Simulation summary

## pyrochlore gadolinium titanate, temperature: 300
Boltzmann equation in r²SCAN+U results
mean fractional phonon linewidth ⟨Γ/ω⟩ at room temperature from r²SCAN+U: 11.4 %

## tetragonal Mo2Lu2O7 (I41/a), temperature: 300
Boltzmann equation in r²SCAN+U results
mean fractional phonon linewidth ⟨Γ/ω⟩ at room temperature from r²SCAN+U: 17.7 %

## monoclinic Mn4Ba7O15 (P21/c), temperature: 300
Boltzmann equation in r²SCAN+U results
mean fractional phonon linewidth ⟨Γ/ω⟩ at room temperature from r²SCAN+U: 1.9 %
relative contribution of phonon coherences to the lattice thermal conductivity at room temperature (BTE, r2SCAN+U): 14.34 %